## tetragonal CdAg2SiS4 (space group #121), temperature: 300, carriers: electrons, doping: 19
r²SCAN results
polar phonon's effective energy: 29 meV
longitudinal modulus, as AMSET was given it: 86 GPa